First-principles data

Calculations on the (100) face of FeTl2GeTe4 [I-42m] (8.2 Å thick) with PBE yield a largest on-site spin moment of 3.106 μ_B.
Calculations on Hf3P2Se2S [Amm2] with PBE (remark: doubtful: the cell and its end members may not have kept one structure) yield a formation energy referenced to the P-62m phases of Hf3P2S3 and Hf3P2Se3 of -0.050 meV/atom.
Calculations on the (100) face of SnSi2CGe2 [I-4m2] (7.3 Å thick) with PBEsol yield a work function Φ of 4.84 eV.
Calculations on the (100) face of AuKS [Cmcm] (12.5 Å thick) with WC yield a specific surface energy of 0.27 J m⁻².
With PBE+D3(BJ), we obtain for a sheet of 1T-titanium diselenide (3-layer) a cleavage energy E_cl of 0.61 J m⁻².
With WC, we obtain for a neutral N vacancy (site 4 of 6) in InGa3Al2N6 [P3m1] (36-atom cell, from the pure elements) (remark: doubtful: it includes the strain energy of another functional's geometry) a formation energy E_f of 4.39 eV.
With BLYP, we obtain for Hf3SiO8 [Cmmm] a mean atomic volume of 11.9 Å3/atom.
With r²SCAN+D4, we obtain for the (11-20) face of rosiaite-type calcium metaantimonate (8.0 Å thick) an EA of 5.08 eV.
With PBEsol, we obtain for the (11-20) face of Ca4Sb2Se [P-6m2] (12.4 Å thick) a specific surface energy of 0.57 J m⁻².
Calculations on a sheet of 4H-gallium selenide (1-layer) with HSE06@PBE yield an EA of 3.48 eV. When GaSe (phase not stated) is measured, the electron affinity is 3.35 eV.
Calculations on the Ga_Zn defect in ZnCuHf2Si4 [P-4m2] (1 out of 4) with PBEsol yield a ΔE_sub of 0.29 eV.
With PBEsol, we obtain for the (11-20) surface of Y2ScAlO6 [R-3] (10.9 Å film) an EA of 2.25 eV.
With PBE, we obtain for the (001) face of Al4Ni3 [C2/m] (13.6 Å thick) a near-Fermi-level density of states (DOS, window half-width ≈ 0.2 eV) of 0.534 states/eV per atom.
With r2SCAN, we obtain for Ag2Na3Cl5 [Immm] a m_e* of 0.39 m0.
With PBE+D3(BJ), we obtain for I substituting for Se (next to 3 Hf) in TaHfSe4 [P-6m2] (1 in 16) a ΔE_sub of -0.15 eV.
With revPBE, we obtain for the (001) face of PtCoGeSi [P21] (5.5 Å thick) a near-Fermi-level density of states (DOS, window half-width ≈ 0.2 eV) of 0.571 states/eV per atom.